DFT results

- V4Si [Pmn21]: r2SCAN meta-GGA D_calc 5.92 g/cm3, signed distance to the hull of all other phases (positive above) 48 meV/atom, E_coh 5.04 eV atom⁻¹, total density of states (TDOS) at E_F 0.82 per eV per atom
- orthorhombic LiSr₄CuNi₂N₄ [Cmmm, #65]: r2SCAN meta-GGA D_calc 4.75 g/cm3
- rhombohedral AgGeF₃ [R3m, #160]: r2SCAN meta-GGA D_calc 4.65 g/cm3, signed distance to the hull of all other phases (positive above) 76 meV/atom, E_coh 3.75 eV atom⁻¹
- monoclinic GeTeSe₄ [P2₁/c, #14]: r²SCAN+rVV10 D_calc 4.58 g/cm3, signed distance to the hull of all other phases (positive above) 68 meV/atom, E_coh 2.98 eV atom⁻¹
- RuWO5 [Cc]: r²SCAN+rVV10 D_calc 7.66 g/cm3, signed distance to the hull of all other phases (positive above) 47 meV/atom, E_coh 6.01 eV atom⁻¹, total density of states (TDOS) at E_F 0.14 per eV per atom
- La10Co7Ga3 [Pmc21]: r2SCAN meta-GGA D_calc 6.79 g/cm3, signed distance to the hull of all other phases (positive above) 66 meV/atom, E_coh 4.24 eV atom⁻¹, total density of states (TDOS) at E_F 0.69 per eV per atom
- rhombohedral YFe₃ [R3̄m, #166]: r2SCAN meta-GGA D_calc 6.75 g/cm3, signed distance to the hull of all other phases (positive above) 28 meV/atom, E_coh 4.52 eV atom⁻¹, total density of states (TDOS) at E_F 0.58 per eV per atom
- tetragonal Ce₂Co₃P₂N₂ [I4mm, #107]: r²SCAN+rVV10 D_calc 7.60 g/cm3, signed distance to the hull of all other phases (positive above) 102 meV/atom, E_coh 5.56 eV atom⁻¹, total density of states (TDOS) at E_F 0.44 per eV per atom